DFT results

Formula & Space group & Case & Functional & Remark & Calculated band gap [eV] & measured \\
\hline
Sn3SeTe2 & P-3m1 & (11-20) surface, 4.4 Å film & revTPSS & - & 1.1 & - \\
Ga2SeS & Pm & sheet, 2 layers & HSE06+D3(BJ) & - & 2.6 & - \\
trigonal Bi2UO6 & #164 & - & PBEsol & - & 1.6 & - \\
tetragonal HgCs2F4 & #139 & (001)-oriented surface, 7.1 Å film & HSE06 & - & 4.0 & - \\
hexagonal AuMn4C2As & #187 & (11-20)-oriented surface, 7.4 Å film & HSE06 & - & 0.0 & - \\
trigonal ordered Cd0.5Hg0.5S & #156 & (11-20)-oriented surface, 6.2 Å film & HSE06 & - & 2.6 & - \\
CuH & P63mc & - & PBEsol & - & 0.6 & - \\
cubic ordered Ba0.5Sr0.5 & #227 & (110)-oriented surface, 10.1 Å film & r2SCAN+SOC & - & 0.0 & - \\
orthorhombic RbI3 & #62 & (001)-oriented surface, 14.7 Å film & HISS & - & 3.3 & - \\
cubic HfSeTe & #216 & - & HSE06 & - & 0.3 & - \\
orthorhombic MoTaHf2Si2 & #31 & - & HSE06 & - & 0.0 & - \\
cubic InTa4Se4S4 & #216 & (001)-oriented surface, 5.2 Å film & PBEsol & - & 0.0 & - \\
kullerudite (NiSe2) & - & (100)-oriented surface, 7.3 Å film & r2SCAN+rVV10 & - & 0.0 & - \\
monoclinic Sc6S5 & #12 & (110)-oriented surface, 15.5 Å film & HISS & - & 0.0 & - \\
cubic InCo4O8 & #216 & - & HSE12 & doubtful: the run may have ended in a false, metastable or unconverged electronic or spin state & 0.0 & - \\
orthorhombic ordered Hg0.2Zn0.8Te & #44 & - & HSE03 & - & 1.4 & - \\
monoclinic AlAg6 & #12 & - & PBEsol & - & 0.0 & - \\
orthorhombic MoNb3Hf2N6 & #38 & - & HSE06 & - & 0.0 & - \\
orthorhombic IrSr2O3 & #71 & (100)-oriented surface, 7.3 Å film & BEEF-vdW & - & 0.0 & - \\
trigonal Sn6CuAu3Ni2 & #162 & (11-20)-oriented surface, 3.6 Å film & HSE06 & - & 0.0 & - \\
rhombohedral Cu5Mg & #155 & (10-10)-oriented surface, 3.9 Å film & BEEF-vdW & - & 0.0 & - \\
YScCu2O2TeSe & Imm2 & - & RS-DDH & - & 1.5 & - \\
orthorhombic Sn2Te3 & #62 & two-dimensional crystal, 2 layers & r2SCAN+rVV10 & - & 0.0 & - \\
orthorhombic Ga2ZrHf5O2 & #38 & - & HSE06 & - & 0.0 & - \\
tetragonal Ta4HfSi3 & #140 & (101)-oriented surface, 6.8 Å film & r2SCAN+SOC & - & 0.0 & - \\
tetragonal In2CuAgTe4 & #121 & (100)-oriented surface, 15.8 Å film & N12-SX & - & 0.9 & - \\
LiCrGe2O6 & C2/c & (001) surface, 10.2 Å film & PBEsol & - & 0.4 & - \\
monoclinic CoFe3Mn & #8 & - & HSEsol & - & 0.0 & - \\
orthorhombic SnNiCuAg & #40 & - & HSE06 & - & 0.0 & - \\
orthorhombic Cu2Ni3Ca & #65 & - & r2SCAN & - & 0.0 & - \\
orthorhombic CdSiAsP & #24 & - & r2SCAN+D4 & - & 1.5 & - \\
tetragonal ZnO & #108 & (110)-oriented surface, 13.5 Å film & HSE06 & - & 2.9 & bulk ZnO (phase not stated): band gap 3.37 eV (intrinsic ZnO) \\